crystal  system  functional  remark  result
interstitial carbon close to the interface of SiO2 with the (1-100) face of 4H-SiC  0.9 Å into the 4H-SiC from interface 1, bonded to 3 C at charge +2, bonded to 3 C + 1 Si at charge -2  HISS  one site in one model; includes a wider rearrangement of the stack; the defect moves or rebonds away from this site; the same calculation in HSE06 missed its lab check  effective correlation energy U (negative for negative-U behavior), charge state +1 1.23 eV; effective correlation energy U (negative for negative-U behavior), charge state 0 1.27 eV; effective correlation energy U (negative for negative-U behavior), charge state -1 0.60 eV
V_Al near the SiO2/Al0.25Ga0.75N interface on the polar faces of Al0.25Ga0.75N  Al0.25Ga0.75N (000-1) N-face against SiO2, interface 2, 1.4 Å into Al0.25Ga0.75N, site bonded to 4 N  DFT (r2SCAN)  one site in one model; the same calculation in HSE06 missed its lab check  effective correlation energy U (negative for negative-U behavior), charge state -2 0.84 eV